Calculated properties

Task: estimate the r²SCAN result for the Ge-Li pair (Ge_Si–Li_i) in α-quartz O2Si (P3221, no. 154) (defect charge of +1) (remark: such values missed their lab check).
Answer: defect-induced change in the 1s binding energy of one oxygen atom 0.8 Å from the center of the defect (initial-state model, relative to the perfect crystal) 1.63 eV, defect-induced change in the 1s binding energy of one oxygen atom 2.3 Å from the center of the defect (initial-state model, relative to the perfect crystal) 1.09 eV, defect-induced change in the 2p binding energy of one silicon atom 2.3 Å from the center of the defect (initial-state model, relative to the perfect crystal) 1.20 eV, defect-induced change in the 1s binding energy of one oxygen atom 2.7 Å from the center of the defect (initial-state model, relative to the perfect crystal) 1.05 eV, defect-induced change in the 1s binding energy of one oxygen atom 2.8 Å from the center of the defect (initial-state model, relative to the perfect crystal) 1.47 eV and defect-induced change in the 1s binding energy of one oxygen atom 2.9 Å from the center of the defect (initial-state model, relative to the perfect crystal) 1.50 eV

Task: estimate the r²SCAN + defect scattering theory result for interstitial O next to a vacancy of Al in Pt2Al3 (P-3m1) (vacancy on the 2d Al site) (remark: not checked against measurements; only metastable, as the same atoms are lower as a pair).
Answer: average residual resistivity per at.% over crystal directions, dilute limit 31.5 μΩ cm per at.%, Δρ_0,a/c in the dilute limit 22.5 μΩ cm per at.% and specific residual resistivity along the c axis (dilute limit) 49.4 μΩ cm per at.%

Q: What does HSE give for Al-site Er (ErAl) in AlAs4In3 (P-43m, no. 215) (atomically ordered alloy)?
A: The minimum Er–As interatomic distance in charge state 0 is 2.75 Å and the off-center distance of the Er dopant, charge state 0 is 0.02 Å.

Task: estimate the r²SCAN result for Li interstitial at the Ga-core 30° Shockley partial dislocation in GaP (F-43m, no. 216) (Burgers vector 1/6⟨112⟩, line along ⟨110⟩, glide plane (111), core structure: glide set, with its core atoms paired along the line, one defect per 15.4 Å of line).
Answer: Li nearest-neighbour distance at the dislocation core (q = +1) 2.70 Å, Löwdin atomic charge of Li at the dislocation core (defect charge state +1) 0.78 e, distance of the lowest-energy site from the dislocation core centre, charge state +1 1.0 Å and excess Voronoi volume of its most stable site in the clean dislocation core, for charge state +1 3.1 %

Task: estimate the HSE06 ΔSCF on r²SCAN geometries result for the P-Ti pair (PSi–TiSi) in beta-N4Si3 (P63/m, no. 176) (charge +1, atom: N with 1 P at 1.62 Å, 1 Si at 1.75 Å and 1 Ti at 1.94 Å, 1.6 Å from the defect) (remark: such values missed their lab check).
Answer: N 1s binding energy shift with respect to the corresponding site in the pristine bulk 0.71 eV and N 1s core-level binding energy shift relative to the average over N sites in the perfect crystal 0.81 eV

Q: What does DD-r²SCAN give for La on Hf's site next to a vacancy of O in HfO2 (Pca21) (in its lowest form at each charge) (remark: the supercell may bias an open shell's anisotropy; not checked against measurements)?
A: The biaxial strain coefficient of the formation energy, (001) plane, tensile strain positive, charge state q = 0 is -160 meV/% and the ∂E_form/∂ε for [100] uniaxial loading with free lateral relaxation, tensile strain positive, charge 0 is -55 meV/%.

Task: estimate the r²SCAN + one-dimensional multiphonon theory with HSE06 coupling result for O-site C (CO) in monoclinic O2Zr (4-fold Zr-coordinated O site, mean distance 2.21 Å, total magnetic moment 1 μB for q = -1 and 0 μB for q = -2) (remark: one charge is never the lowest (negative U); the host also self-traps holes; from an extrapolated curve; other routes probably dominate; such values missed their lab check badly, and real capture can be far faster).
Answer: hole capture cross section by direct multiphonon emission at 300 K for the defect in charge state -2 1.6e-20 cm²

Q: What does rev-vdW-DF2 give for SiH2I/RhSi(011) (MnP-type, b < a < c setting, Si-terminated) with 8.2 I/nm² preadsorbed (A = 1.58 nm²) (remark: the layer rearranges into a higher form than its reference, and a lower one may exist; an adsorbed state may be short-lived)?
A: The closest Si(ads)–Rh(surf) contact is 2.38 Å, the closest H(ads)–Rh(surf) contact is 1.79 Å, the longest intra-adsorbate Si-H bond length is 1.62 Å and the length of the Si–I bond in the adsorbed state is 2.60 Å.

Task: estimate the optB88-vdW//rev-vdW-DF2 result for the H2O* + I* -> HI* + OH* step on the Al-terminated Ni2Al3(10-11) slab (remark: the same calculation in rev-vdW-DF2 missed its lab check; a lower minimum lies just before the saddle).
Answer: activation energy relative to the separately adsorbed reactants 0.74 eV

Q: What does r²SCAN+rVV10//rev-vdW-DF2 give for Si2H6* → 2 SiH3* over Si-terminated tetragonal MoSi2(112) bearing 5.6 I atoms/nm² (A = 1.24 nm²) (remark: the same calculation in rev-vdW-DF2 missed its lab check on clean surfaces' barriers; the surface itself rearranges; the barrier may be far too high, as the path may not begin at the reactant's lowest pose; the layer rearranges into a higher form than its reference, and a lower one may exist; the search may have missed a lower arrangement of the layer)?
A: The reaction barrier measured from the adsorbed reactant is 1.82 eV and the transition-state energy relative to the separately adsorbed products is 1.85 eV.

Task: estimate the ωB97X-D3(BJ) result for the reactant complex (RC) of the protolysis Ta(CH3O)I4(g) + CH3OH(g) → Ta(CH3O)2I3(g) + HI(g) (spin multiplicity 1).
Answer: relative entropy at 298 K and 1 bar (vs. separated reactants) -161.2 J/(mol K) and net Hirshfeld charge on the first reactant moiety -0.20 e

Task: estimate the PBE0-D3(BJ)/SMD//B3LYP-D4 result for HF2⁻-mediated Ge–Si bond scission in the SiGe model cluster Ge(SiH3)(OH)F-SiH3 in water (3 additional explicit water molecules, 1 M etchant, associative mechanism) (remark: this method missed its lab check).
Answer: Gibbs free energy of the reactant complex relative to the separated reactants at 25 °C 21.1 kJ/mol, Gibbs free energy of the first intermediate (adduct) relative to the separated reactants at 25 °C 17.6 kJ/mol, Gibbs free energy of TS2 (Ge–Si bond cleavage) relative to the separated reactants at 25 °C 139.3 kJ/mol, ΔG of the second intermediate vs. separated reactants (bond broken, new group bound to the center, 25 °C) 130.4 kJ/mol, G_rel of the 3rd TS (2 H transfers, T = 25 °C, separated reactants as reference) 142.2 kJ/mol and Gibbs energy ΔG of the post-reactive complex relative to the reactants at infinite separation (25 °C) -6.4 kJ/mol

Task: estimate the r²SCAN+rVV10 result for a bilayer of GaSe-type Ga2SSe (S-Ga-Ga-Se from the bottom) in AbbA BccB stacking (sites lettered from the bottom, anions in capitals) (remark: not checked against measurements).
Answer: potential step (top vacuum minus bottom vacuum) 411.9 mV and electron transfer from the bottom layer to the top layer 0.83 ×10¹² cm⁻²

Q: What does r²SCAN give for an O atom (bonded to 3 Ga; 2.50 Å from the defect) at an O vacancy holding two H (charge +2; as one H on metal and a hydroxyl; the missing O was bonded to 3 Ga; nearest metals Ga at 1.8 Å, Ga at 2.1 Å, Ga at 2.1 Å, Ga at 3.1 Å and Ga at 3.6 Å) in amorphous In-Ga oxide (In:Ga = 1:5) (remark: not checked against measurements; a learned potential made the glass; without the cell's charged background, about 0.2 eV higher per unit of positive charge; with the core hole its sign may differ)?
A: The O 1s XPS binding energy shift (initial-state approximation) referenced to the mean of all O sites in the defect-free film is 0.23 eV and the initial-state O 1s core-level shift (CLS) from the same atom's binding energy in the pristine structure is 0.01 eV.

Task: estimate the LDA on r²SCAN+rVV10 geometries result for a w-Al0.67Sc0.33N(0001) capacitor (Mo(110) electrodes, shorted, V = 0) (8 cation planes thick, ordered alloy with zigzag chains of the rarer cation, bcc Mo strained to fit the film, abrupt single-domain model, with Al in place of all the outermost cations at its top interface, at the bottom electrode) (remark: the same calculation in r2SCAN+rVV10 missed its lab check; includes any change in the interface's bonding).
Answer: change in the interfacial barrier E_C − E_F on ferroelectric switching (P away from minus toward the electrode) -0.47 eV

Task: estimate the ωB97M-V//ωB97X-D3(BJ) result for the gas-phase conversion of WBr5 to W(SiHCl2)Br4 via silylation by SiH2Cl2 with release of HBr (remark: not checked against measurements; strong spin-orbit coupling is left out; an atom bridges the metal and another atom in the product).
Answer: enthalpy change of the reaction at 298 K 54.7 kJ/mol, ΔG of reaction at 100 °C and 1 bar 63.4 kJ/mol, ΔG of reaction at 200 °C and 1 bar 66.0 kJ/mol, ΔG of reaction at 300 °C and 1 bar 68.6 kJ/mol and ΔG of reaction at 400 °C and 1 bar 71.1 kJ/mol